Compound & Symmetry & Case & Functional & Result & measured \\
\hline
Ag2CdGeS4 & No. 33 & - & r²SCAN & volumetric mass density 4.76 g/cm³; ΔE vs. competing phases -14 meV/atom; E_coh 3.26 eV atom⁻¹ & density 4.827 g/cm³ (orthorhombic, Pna2_1, X-ray density) \\
LaAgSi2 & Cmcm & - & r²SCAN & volumetric mass density 6.03 g/cm³; E_coh 4.51 eV atom⁻¹; density of states at the Fermi energy 0.231 per eV per atom & - \\
Ni6InTe2 & No. 107 & - & r²SCAN & volumetric mass density 8.81 g/cm³; ΔE vs. competing phases 38 meV/atom; E_coh 3.99 eV atom⁻¹; density of states at the Fermi energy 0.53 per eV per atom & - \\
La4Ru & No. 62 & - & r2SCAN+rVV10 & volumetric mass density 6.89 g/cm³; ΔE vs. competing phases 74 meV/atom; E_coh 4.86 eV atom⁻¹; density of states at the Fermi energy 0.84 per eV per atom & - \\
Rb4MgBr6 & R-3c & - & r2SCAN+rVV10 & volumetric mass density 3.66 g/cm³; ΔE vs. competing phases -9 meV/atom; E_coh 3.21 eV atom⁻¹ & - \\
Pd72AuSi23 & No. 1 & - & r²SCAN & volumetric mass density 10.08 g/cm³; ΔE vs. competing phases 9 meV/atom; E_coh 4.81 eV atom⁻¹; density of states at the Fermi energy 0.25 per eV per atom & - \\
CaCuSb & No. 194 & - & r²SCAN & volumetric mass density 5.34 g/cm³; ΔE vs. competing phases -59 meV/atom; E_coh 3.63 eV atom⁻¹; density of states at the Fermi energy 0.02 per eV per atom & - \\
Cd4BeS5 & I-4 & - & r2SCAN+rVV10 & volumetric mass density 4.60 g/cm³; ΔE vs. competing phases 21 meV/atom; E_coh 3.31 eV atom⁻¹ & - \\
Ba15LaCu8O24 & No. 5 & - & r2SCAN+U & volumetric mass density 6.30 g/cm³; ΔE vs. competing phases 15 meV/atom & - \\
MnSb2O4 & P42/mbc & - & r²SCAN & volumetric mass density 5.27 g/cm³; ΔE vs. competing phases 9 meV/atom; E_coh 4.39 eV atom⁻¹ & density 5.31 g/cm³ (Pb3O4 type, X-ray density) \\
Ni2V2O7 & P21/c & - & r2SCAN+U & volumetric mass density 4.40 g/cm³; ΔE vs. competing phases -5 meV/atom & - \\
Sb2Se2S & No. 166 & - & HSE06+D3 & volumetric mass density 5.87 g/cm³; ΔE vs. competing phases 29 meV/atom & - \\
Hf5AlPb2 & I4/mcm & - & r²SCAN & volumetric mass density 12.87 g/cm³; ΔE vs. competing phases -29 meV/atom; E_coh 5.39 eV atom⁻¹; density of states at the Fermi energy 0.78 per eV per atom & - \\
Ca2Ni12Si7 & No. 174 & - & r²SCAN & volumetric mass density 6.15 g/cm³; ΔE vs. competing phases 24 meV/atom; E_coh 4.98 eV atom⁻¹; density of states at the Fermi energy 0.57 per eV per atom & - \\
BiPtSe & No. 198 & - & r²SCAN & volumetric mass density 11.66 g/cm³; ΔE vs. competing phases -22 meV/atom; E_coh 3.89 eV atom⁻¹; density of states at the Fermi energy 0.47 per eV per atom & - \\
GdGa & No. 63 & - & r²SCAN & volumetric mass density 7.72 g/cm³; ΔE vs. competing phases -36 meV/atom; E_coh 4.13 eV atom⁻¹; density of states at the Fermi energy 0.65 per eV per atom & - \\
Rb2Zn3GeP4 & No. 21 & - & r2SCAN+rVV10 & volumetric mass density 4.16 g/cm³; ΔE vs. competing phases 34 meV/atom; E_coh 2.90 eV atom⁻¹ & - \\
Zn3As2 & P42/nmc & - & r2SCAN+rVV10 & volumetric mass density 5.75 g/cm³; ΔE vs. competing phases -44 meV/atom; E_coh 2.43 eV atom⁻¹ & density 5.578 g/cm³ (D5_9, tetragonal) \\
TcRu & No. 187 & - & r²SCAN & volumetric mass density 11.95 g/cm³; ΔE vs. competing phases 15 meV/atom; E_coh 6.34 eV atom⁻¹; density of states at the Fermi energy 0.83 per eV per atom & - \\
AgIn24As7Se24 & No. 1 & - & r2SCAN+rVV10 & volumetric mass density 5.41 g/cm³; ΔE vs. competing phases 54 meV/atom; E_coh 3.26 eV atom⁻¹ & - \\
Be31FeO32 & No. 42 & - & r²SCAN & volumetric mass density 3.03 g/cm³; ΔE vs. competing phases 45 meV/atom; E_coh 6.22 eV atom⁻¹ & - \\
MgNb3Ru4 & No. 229 & - & r²SCAN & volumetric mass density 9.53 g/cm³; ΔE vs. competing phases 36 meV/atom; E_coh 6.10 eV atom⁻¹; density of states at the Fermi energy 0.46 per eV per atom & - \\
HfCoAs & No. 62 & - & r²SCAN & volumetric mass density 11.81 g/cm³; ΔE vs. competing phases 46 meV/atom; E_coh 5.42 eV atom⁻¹; density of states at the Fermi energy 0.10 per eV per atom & - \\
Li2MnGeO4 & No. 31 & - & r2SCAN+U & volumetric mass density 3.83 g/cm³; ΔE vs. competing phases -29 meV/atom & - \\
Ti6Al2C & No. 225 & - & r²SCAN & volumetric mass density 4.21 g/cm³; ΔE vs. competing phases 48 meV/atom; E_coh 5.22 eV atom⁻¹; density of states at the Fermi energy 1.16 per eV per atom & - \\
ErZr2Fe9 & No. 166 & - & r²SCAN & volumetric mass density 8.08 g/cm³; ΔE vs. competing phases -5 meV/atom; density of states at the Fermi energy 0.49 per eV per atom & - \\
potassium monouranate & No. 139 & no spin & r2SCAN+rVV10 & volumetric mass density 5.15 g/cm³; E_coh 5.62 eV atom⁻¹ & - \\
chromium titanium aluminium carbide & No. 194 & - & r²SCAN & volumetric mass density 5.04 g/cm³; ΔE vs. competing phases -12 meV/atom; E_coh 5.51 eV atom⁻¹; density of states at the Fermi energy 0.37 per eV per atom & density 5.04 g/cm³ (ceramic) \\
Ca7PdF16 & No. 166 & - & PBE0 & volumetric mass density 3.52 g/cm³; ΔE vs. competing phases 27 meV/atom & - \\
Ta3GaSi & No. 26 & - & r²SCAN & volumetric mass density 13.29 g/cm³; ΔE vs. competing phases 28 meV/atom; E_coh 6.79 eV atom⁻¹; density of states at the Fermi energy 0.25 per eV per atom & - \\
Pt4Cu3 & No. 146 & - & r2SCAN+rVV10 & volumetric mass density 16.85 g/cm³; ΔE vs. competing phases 38 meV/atom; E_coh 5.40 eV atom⁻¹; density of states at the Fermi energy 0.82 per eV per atom & - \\
Li2SrI4 & Pnma & - & r2SCAN+rVV10 & volumetric mass density 4.41 g/cm³; ΔE vs. competing phases 22 meV/atom; E_coh 3.16 eV atom⁻¹ & - \\